## orthorhombic perovskite lanthanum gallate
r2SCAN shifted to the HSE06 gap results
n∞: 2.06
ε∞: 4.26
real refractive index (589 nm): 2.10
optical anisotropy Δn in the long-wavelength limit: 0.029
Δn at 589 nm: 0.031
Abbe number: 43

## Ta2LiSbO8 (space group Cmmm, #65)
r2SCAN shifted to the HSE06 gap results
n∞: 2.05
ε∞: 4.18
real refractive index (589 nm): 2.09
optical anisotropy Δn in the long-wavelength limit: 0.180
Δn at 589 nm: 0.193
Abbe number: 35